HSE06 on r2SCAN geometries gives an In atom (bonded to 5 O; 2.56 Å from the defect) at an O vacancy (charge +2; the missing O was bonded to 3 In; nearest metals In at 2.2 Å, In at 2.3 Å, In at 2.6 Å, Ga at 3.3 Å and Zn at 3.7 Å) in amorphous InGaZnO4 with a low mass density of 4.75 g cm⁻³ (remark: such values missed their lab check, which had only other elements; a learned potential made the glass; includes a lasting rearrangement of the glass) a ¹¹⁵In quadrupole coupling C_Q (eQV_zz/h) of 377 MHz.